First-principles data

Task: estimate the r²SCAN+rVV10 result for Si0.5Ge0.5(100)-(2×1), one H per dimer atom, with 3.3 HCl nm⁻² adsorbed (1.23 nm² surface cell) (remark: a rebuilt layer, which a real surface needn't reach; from a provisional projection; one random arrangement of the alloy).
Answer: mean ICOHP before surface modification of the Si–Ge and Si–Si backbonds that stay unbroken (surface Si that binds 1 of the added H atoms) -5.41 eV and bond-averaged ICOHP after surface treatment for the surviving backbonds to Ge and Si of a surface Si atom with 1 newly attached H -5.50 eV